DFT results

crystal	symmetry	method	calculated band-gap energy [eV]
RhSn12Ge3O31Cl	#42	hybrid DFT (HSE06)	1.80